First-principles data

According to r2SCAN+rVV10, MeOH adsorbed on bare β-Ga2O3(010) (coverage 0.73 per nm², intact) (remark: the surface is metastable, as it has a lower form) has a shortest bond from adsorbate O to surface Ga of 1.95 Å, a shortest hydrogen bond (O-H···O, from the adsorbate's H to the acceptor) of 1.49 Å, a largest change in O-H bond length on adsorption of 0.085 Å, a largest change in C-O bond length on adsorption of 0.024 Å and a largest change in C-H bond length on adsorption of -0.007 Å.